Simulation summary

Ge2VBr6 (C2/m, No. 12)
functional: r2SCAN+U+rVV10
μ_0M: 0.14 T

Ni2Rh4Pt3 (C2/m, No. 12)
functional: r2SCAN meta-GGA
μ_0M: 0.52 T
spin polarization P at the Fermi energy: -16 %